Computed values

1. monoclinic Cs₃PSeS₂ [Cm]: r2SCAN energy of mixing ΔE_mix (reference states: Cs₃PS₃ and Cs₃PSe₃, both in space group R3m) 1.526 meV per atom